Simulation summary

Crystal, Space group, Functional, Result
BeZn3S4, I-42m, "the study of doping limits (r²SCAN, against HSE06's band edges)", p-type doping limit above the valence-band top -0.20 eV; n-type doping limit below the conduction-band bottom 0.707 eV
Sb6O8S, R-3, "the study of doping limits (r²SCAN, against HSE06's band edges)", p-type doping limit above the valence-band top 1.29 eV
ilmenite-type MgGeO3, R-3, "the study of doping limits (r²SCAN, against HSE06's band edges)", p-type doping limit above the valence-band top 1.99 eV; n-type doping limit below the conduction-band bottom 1.16 eV
GaCsS2-mC16, C2/c, "the study of doping limits (r²SCAN, against HSE06's band edges)", p-type doping limit above the valence-band top 0.04 eV
GaAs, -, "the study of doping limits (r²SCAN+rVV10, against HSE06's band edges)", p-type doping limit above the valence-band top -0.93 eV; n-type doping limit below the conduction-band bottom -0.225 eV
SnCa3Se4, Pmmm, "the study of doping limits (r²SCAN+rVV10, against HSE06's band edges)", p-type doping limit above the valence-band top -1.14 eV; n-type doping limit below the conduction-band bottom 1.04 eV